Crystal & Symmetry & System & Method & Remark & Result \\
\hline
Li₂HfNbIrPtGa₂ & R3m, #160 & - & r²SCAN & - & enthalpy of formation -0.77 eV atom⁻¹ \\
Mg₅Pd₅Sb & P3m1, #156 & - & r2SCAN+rVV10 & - & B_0 100 GPa \\
Hg₂As₃P & P2₁2₁2₁, #19 & temperature: 600, bands: hse06, carriers: holes, doping: 19 & strained cells' levels (r2SCAN, without spin-orbit coupling) & - & valence-band deformation potential 2.0 eV \\
MoO₂Cl₂ & R32, #155 & - & HSE & - & theoretical minimum direct band gap 3.47 eV; theoretical E_g (with SOC) 3.39 eV \\
LiO & P6₃/mmc, #194 & temperature: 300 & Boltzmann equation in PET-MAD, on a structure that the potential relaxed and DFT didn't & - & average phonon thermal conductivity at 300 K from Boltzmann transport with an ML potential 7.50 W/(m·K); lattice thermal conductivity along the most conductive direction at 300 K from the Boltzmann transport equation with a machine-learned potential 8.04 W/(m·K); lattice contribution to the thermal conductivity at 300 K, minimized over direction (Boltzmann equation, ML interatomic potential) 6.43 W/(m·K); ratio of κ_L along the most conductive direction to that along the least conductive at 300 K (Boltzmann transport, ML interatomic potential) 1.25; average isotopically pure lattice thermal conductivity at 300 K (BTE, machine-learning potential) 7.62 W/(m·K); mean ratio of phonon linewidth to phonon frequency at 300 K from the Boltzmann equation with MLIP force constants 3.80 % \\
MgAl₂SiN₄ & Pmn2₁, #31 & - & r²SCAN & - & volume 10.5 Å³ per atom \\
VO(SO₄) & P2₁/c, #14 & temperature: 300 & r²SCAN & without scattering by spins & largest principal value of the r2SCAN BTE lattice thermal conductivity tensor at 300 K 9.38 W/(m·K); directionally averaged lattice thermal conductivity κ_l at 300 K for a monoisotopic composition (Peierls–Boltzmann equation, r2SCAN) 7.15 W/(m·K); BTE-calculated LTC along the a axis at 300 K using r2SCAN 8.72 W/(m·K); lattice thermal cond. κ_latt ∥ b (T = 300 K, r2SCAN, Boltzmann eq.) 3.38 W/(m·K); lattice thermal conductivity κ_L in the c direction at 300 K from the phonon BTE with the r2SCAN functional 9.29 W/(m·K) \\
LiAlSiS₄ & I4̄, #82 & - & HSE & - & theoretical minimum direct band gap 4.69 eV \\